DFT results

At the rev-vdW-DF2 level, the reaction HfH(cyclo[CCHCHCHCH])Cp(NH)Cl* → HfH(cyclo[CCHCHCHCH])CpCl* + NH* on Hf/N-terminated HfN(100) (remark: the barrier may be too low, as DFT didn't follow the whole path) shows a breaking Hf-N bond distance at the TS of 3.17 angstrom, a transition-state imaginary-mode wavenumber with immobile slab atoms, sign dropped of 51 cm-1, a Bader charge on the adsorbate in the transition state (net) of -2.10 e and a change in forward activation energy on including zero-point energy of -0.03 eV.